Simulation summary

1. GeS, ultrathin sheet: HSE06 calculated electronic band gap 2.43 eV
2. ordered Ba0.5Sr0.5HfO3 [P4/mmm, No. 123]: PBE calculated electronic band gap 3.58 eV
3. tetragonal Pt2Si, +3.6% uniaxial strain along [100], other dimensions held: PBEsol calculated electronic band gap 0.00 eV
4. cesium nickel gold fluoride (Cs2NiAuF6) [Fm-3m, No. 225]: BLYP calculated electronic band gap 0.00 eV
5. Ga2PBr [P4/mmm, No. 123]: PBE calculated electronic band gap 0.00 eV
6. MnGeTe2 [Pmmm]: HSE06 (remark: doubtful: the gap is so narrow that the bands may be crossed or inverted) calculated electronic band gap 0.13 eV
7. ordered In0.5Ga0.25Al0.25N [Cm, No. 8], +1% biaxial strain in the (001) plane: HSE06@PBE calculated electronic band gap 1.68 eV
8. Sr3SiSe [P3m1, No. 156], at 2 GPa: GW (G0W0@LDA) calculated electronic band gap 1.13 eV